Within HSE06-D3(BJ)//r2SCAN+rVV10 with a CCSD(T) cluster correction, the reaction B-O-H* + GaMe3 → B-O-GaMe2* + CH4 (next cycle's ligand exchange; following O-H* + BCl3 → O-BCl2* + HCl and then O-BCl2* + H2O → O-BCl(OH)* + HCl and then O-BCl(OH)* + H2O → O-B(OH)2* + HCl; the grafted B is bonded to one O of the surface) on α-cristobalite SiO2(101) at a hydroxyl coverage of 4.9 nm⁻² (one OH per silanol Si) (1.63 nm² cell) (remark: r2SCAN+rVV10 missed its lab check on barriers) is found to have a ΔE‡ relative to the adsorbed reactants of 1.19 eV, a ΔE_TS (vs. separated reactants) of 0.31 eV, a reverse energy barrier from the product state before desorption of 1.71 eV and a maximum rise in energy from any state to a later one on the full reaction and desorption profile of 1.19 eV.
Within r2SCAN molecular dynamics, the recoil ejection of GeF from the surface of pristine Ge(100) in the p(2×2) buckled-dimer reconstruction after an uptake of 3.1 F atoms nm⁻² (kick along the outward normal to the group GeF as a whole, which has 3 Ge-Ge bonds to the surface and whose Ge lies 1.67 Å below the highest atom, 1.28 nm² cell at 0 K, one trajectory after a recoil of 5.666 eV) is found to have a greatest atomic displacement in the substrate at the instant the recoiling GeF escapes of 1.65 Å.